DFT results

TiZnZr [P4/mmm, No. 123] / SevenNet-l3i5 (machine-learned potential) / volume 18.5 Å³/atom
Zr3MoPt2Si3 [Amm2] / HSE06 / volume 16.4 Å³/atom
ordered In0.25Al0.75P0.75As0.25 [Pmm2, No. 25] / HISS / calculated smallest direct gap 2.510 eV
1T-CCl2Gd2 / HISS / largest spin moment on one atom 7.010 μB
ordered Na0.5K0.5F [R-3m, No. 166] / r2SCAN / volume 15.1 Å³/atom
ordered Hf0.25Ti0.75Se2 [P1, No. 1] / r2SCAN / formation energy -1.17 eV/atom
zinc telluride, +2.4% uniaxial strain along [001], other dimensions held / r2SCAN / mean distance to the nearest neighbour 2.668 Å / shortest distance from Te to its first shell of neighbours 2.668 Å / longest distance from Te to its first shell of neighbours 2.668 Å
CdHg3Te4 [I-42m], +2.25% shear strain between [001] and [110] / Stillinger-Weber (force field) / lowest optical phonon at the zone centre (negative if imaginary) 56.30 cm⁻¹
Hf3Al5B [R32] / HSE06 / calculated band gap 0.00 eV
In2SnS [R-3m] / LDA (remark: doubtful: it includes the strain energy of another functional's geometry) / formation energy -0.21 eV/atom
AgHg2InSSe3 [Cm, No. 8] / PBEsol / bulk modulus 54 GPa
Al2B6N5P3 [P3m1, No. 156], -1.5% biaxial strain in the (0001) plane / GFN1-xTB (tight binding) / volume 9.5 Å³/atom
As5BGa4 [R3m, No. 160] / MACE-MPA-0 (machine-learned potential) (remark: without LO-TO splitting) / highest zone-center phonon frequency 426 cm-1
S2Se4Ti2Zr [P3m1, No. 156] / rVV10 / density of states within about 0.2 eV of the Fermi level 0.220 states/eV per atom / shear modulus (Hill average) 23.22 GPa / Young's modulus (Hill average) 57.73 GPa / elastic constant C11 112.4 GPa / elastic constant C12 26.78 GPa / elastic constant C13 13.28 GPa
indium phosphide, -2.25% biaxial strain in the (110) plane, other dimensions held / PET-MAD-S 1.6 (machine-learned potential) / energy relative to the unstrained cell 12.78 meV/atom / mean in-plane stress, positive in tension -3.730 GPa
Ge2I6Mg [C2/m, No. 12] / rVV10 / calculated band gap 2.20 eV